DFT results

| crystal | symmetry | case | method | remark | result | expt. |
|---|---|---|---|---|---|---|
| (100)-oriented FeNi4 surface | C2/m | 3.6 Å thick layer | DFT-PBE | - | magnetic moment 1.10 μB per atom | - |
| ordered GaTeCl0.5I0.5 | P2/m | - | HSE06@PBE | - | calculated smallest direct gap 2.391 eV | - |
| Li2TaPO6 | R3 | neutral P vacancy, 40-atom cell | DFT-r2SCAN | doubtful: the moment doesn't fit the electron count, so bands are partly filled on this k-mesh | net spin moment of the cell 2.218 μB; largest spin moment on one atom 0.450 μB | - |
| GaTeCl | Pnnm | isolated sheet, 1 monolayer | HSE06+D3(BJ)-ATM | - | calculated band gap 3.26 eV | - |
| (11-20)-oriented ordered PbS0.6Se0.4 surface | R-3m | 4.2 Å thick layer | DFT-PBEsol | - | ionization energy 4.82 eV | - |
| (0001)-oriented Te surface | P3121 | 8.0 Å thick layer | DFT-PBEsol | - | work function 4.95 eV | Te (hexagonal, P3121): work function = 4.95 eV |
| rock salt ZrN | - | neutral O interstitial, 32-atom host supercell, Zr-rich regime | MACE-MPA-0 (machine-learned potential) | - | formation energy -0.27 eV | - |
| (11-20)-oriented Ru2Ni surface | P-3m1 | 3.9 Å thick layer | DFT-PBE | - | work function 4.34 eV | - |
| BiSbTe3 | R3m | isolated sheet, 2 monolayers | DFT (LDA) | - | cleavage energy 0.32 J/m² | - |
| Ta4InTe4Se4 | F-43m | (001) surface, 11.0 Å film | DFT-PBEsol | - | work function 4.60 eV | - |
| In2Ga3Al3N8 | Pm | neutral In vacancy (site 1 of 2), 32-atom cell | DFT-PBEsol | - | mean outward shift of the defect site's first shell of neighbours 0.075 Å; largest shift of a host atom 0.181 Å | - |
| (100)-oriented PtPdSi surface | I-4m2 | 8.2 Å thick layer | DFT-PBE | - | work function 4.98 eV | - |